Calculated properties

harmonic transition-state theory on RPBE//rev-vdW-DF2 predicts that the reaction Ru(cymene)(tmm)* → Ru(cyclo[C(C(CH3)2)CHCHC(CH3)CHCH])(tmm)* + H* on Ru(0001) precovered with 5.0 H per nm² (1.59 nm² cell, cymene: p-cymene, tmm: trimethylenemethane) (remark: the search may have missed a lower arrangement of the layer; may be too fast, as any rise to the separated fragments isn't counted; the reactant is unbound in this method, so this means little) has a log10 k<sub>fwd</sub> (s⁻¹) at 200 °C of 10.3, a log10 k<sub>fwd</sub> (s⁻¹) at 300 °C of 10.8 and a log10 k<sub>fwd</sub> (s⁻¹) at 400 °C of 11.1.